Computed values

| Formula | Case | Functional | Remark | Result |
|---|---|---|---|---|
| SiClCH3* → SiCH3* + Cl* on Co/Si-terminated CoSi(100) | - | RPBE//rev-vdW-DF2 | - | barrier height from the adsorbed reactant to the transition state 0.16 eV |
| surface reaction SiCl4(a) → SiCl3(a) + Cl(a) on the Si termination of hexagonal MoSi2(10-11) | - | RPBE//rev-vdW-DF2 | the reactant is unbound in this method, so this means little | barrier height from the adsorbed reactant to the transition state 1.10 eV |
| surface decomposition of Ni(CH2CHCH2)* to Ni* + CH2CHCH2* on the mixed Ni/Si termination of NiSi(111) | - | rev-vdW-DF2 | this method missed its lab check; the saddle has no imaginary mode on a rigid slab | barrier height from the adsorbed reactant to the transition state 0.90 eV |
| reaction HCl* → Cl* + H* on Si-terminated CoSi2(111) precovered with 16.1 Si per nm² | 1.12 nm² of surface per periodic cell | r2SCAN+rVV10//rev-vdW-DF2 | the same calculation in rev-vdW-DF2 missed its lab check on clean surfaces' barriers | barrier height from the adsorbed reactant to the transition state 0.24 eV; Ea,rev (from separately adsorbed products) 1.96 eV; TS energy vs. gas-phase reactant 0.04 eV; TS energy shift, covered minus clean surface, gas-referenced 0.04 eV |
| the reaction Ir(MeCp)(chd)* → Ir(chd)* + (MeCp)* on Ir(111) precovered with 5.0 O per nm² | 1.61 nm² cell, chd: 1,3-cyclohexadiene | optB88-vdW//rev-vdW-DF2 | the same calculation in rev-vdW-DF2 missed its lab check on clean surfaces' barriers; the barrier may be too high, as the path starts above the reactants' lowest state; DFT didn't follow the whole path | barrier height from the adsorbed reactant to the transition state 0.73 eV |
| reaction Ru(Me-amd)2(CO)* → Ru(Me-amd)2* + CO* on Ru(0001) | Me-amd: N,N'-dimethylacetamidinate | r2SCAN+rVV10//rev-vdW-DF2 | the same calculation in rev-vdW-DF2 missed its lab check; an earlier saddle may be higher | barrier height from the adsorbed reactant to the transition state 0.40 eV |
| the reaction CH3N(CH)CH2* → CH3NCH* + CH2* on Al/Ir-terminated IrAl(110) | - | RPBE//rev-vdW-DF2 | - | barrier height from the adsorbed reactant to the transition state 1.32 eV |
| elementary step CH2CO* + * → CH2* + CO* on Pt(111) | - | optB88-vdW//rev-vdW-DF2 | the same calculation in rev-vdW-DF2 missed its lab check | barrier height from the adsorbed reactant to the transition state 0.99 eV; TS energy vs. gas-phase reactant -0.84 eV |
| reaction Ti(N(CH3)2)2Cp(NH)* → Ti(N(CH3)2)2(Cp)* + NH* on N/Ti-terminated TiN(100) | - | r2SCAN+rVV10//rev-vdW-DF2 | the same calculation in rev-vdW-DF2 missed its lab check; only an estimate, as no saddle converged | barrier height from the adsorbed reactant to the transition state 1.80 eV |
| cleavage of iodine from surface-bound SiClI, with SiCl and I both staying adsorbed, on TaSi2(10-12) terminated by silicon | - | optB88-vdW//rev-vdW-DF2 | the same calculation in rev-vdW-DF2 missed its lab check | barrier height from the adsorbed reactant to the transition state 0.05 eV |
| decomposition of *CCHCHCHC to *CHCHCHC and *C on N-modified Rh(111) (N adatom coverage 4.0 nm⁻²) | 1.01 nm² of surface per periodic cell | rev-vdW-DF2 | this method missed its lab check on clean surfaces' barriers | barrier height from the adsorbed reactant to the transition state 1.76 eV; TS energy shift, covered minus clean surface, gas-referenced 0.70 eV |
| reaction Al(C2H5)3* → Al(C2H5)2* + C2H5* on Al/Ni-terminated NiAl(110) precovered with 3.2 C2H5 per nm² | 0.94 nm² of surface per periodic cell | RPBE//rev-vdW-DF2 | the saddle has no imaginary mode on a rigid slab; the reactant is unbound in this method, so this means little | barrier height from the adsorbed reactant to the transition state 0.17 eV |
| RhH(PF3)2* → Rh(PF3)2* + H* step on the Si-terminated RhSi(011) slab (MnP prototype, axes b < a < c) | - | optB88-vdW//rev-vdW-DF2 | the same calculation in rev-vdW-DF2 missed its lab check | barrier height from the adsorbed reactant to the transition state 0.42 eV |
| the reaction Nb(CH3)Cl2* → Nb(CH3)Cl* + Cl* on Si-terminated NbSi2(10-12) | - | rev-vdW-DF2 | this method missed its lab check; the surface itself rearranges | barrier height from the adsorbed reactant to the transition state 0.52 eV |
| cleavage of fluorine from surface-bound Al(CH3)2F, with Al(CH3)2 and F both staying adsorbed, on RuAl(100) terminated by aluminum | - | rev-vdW-DF2 | this method missed its lab check | barrier height from the adsorbed reactant to the transition state 1.01 eV; TS energy vs. gas-phase reactant -0.90 eV |
| AlH2(N(CH3)3)* → AlH2* + N(CH3)3* on the Al-terminated Al3Ta(110) surface | - | r2SCAN+rVV10//rev-vdW-DF2 | the same calculation in rev-vdW-DF2 missed its lab check | barrier height from the adsorbed reactant to the transition state 0.81 eV |
| reaction Rh(acac)* → Rh* + acac* on Al/Rh-terminated RhAl(110) | acac: acetylacetonate | RPBE//rev-vdW-DF2 | an earlier saddle may be higher | barrier height from the adsorbed reactant to the transition state 0.68 eV |
| scission of SiICH2CHCH2* into SiCH2CHCH2* and I* on the (100) face of the δ phase of Ni2Si terminated by Ni (axes b < a < c) | - | optB88-vdW//rev-vdW-DF2 | the same calculation in rev-vdW-DF2 missed its lab check | barrier height from the adsorbed reactant to the transition state 0.06 eV |
| the reaction AlI3* → AlI2* + I* on Al/Sc-terminated Al3Sc(111) | - | RPBE//rev-vdW-DF2 | - | barrier height from the adsorbed reactant to the transition state 0.14 eV; TS energy vs. gas-phase reactant -1.13 eV |
| the reaction NH* → H* + N* on Si-terminated IrSi(011) (axes b < a < c) | - | RPBE//rev-vdW-DF2 | - | barrier height from the adsorbed reactant to the transition state 1.58 eV |
| *HCOOH → *CHOH + *O over Cu(111) | - | RPBE//rev-vdW-DF2 | the reactant is unbound in this method, so this means little | barrier height from the adsorbed reactant to the transition state 2.22 eV |
| elementary step CHNH2* + * → NH2* + CH* on Mo(110) | - | r2SCAN+rVV10//rev-vdW-DF2 | the same calculation in rev-vdW-DF2 missed its lab check | barrier height from the adsorbed reactant to the transition state 0.65 eV |
| the reaction BHBr* → BBr* + H* on W(110) | - | r2SCAN+rVV10//rev-vdW-DF2 | the same calculation in rev-vdW-DF2 missed its lab check | barrier height from the adsorbed reactant to the transition state 0.29 eV |
| dissociation of cyclo[CH2CHCHCHCH2CHCHCH]* into cyclo[CH2CHCHCHCHCHCHCH]* and H* on the Al-terminated (001) slab of θ-CuAl2 | - | optB88-vdW//rev-vdW-DF2 | the same calculation in rev-vdW-DF2 missed its lab check | barrier height from the adsorbed reactant to the transition state 1.13 eV |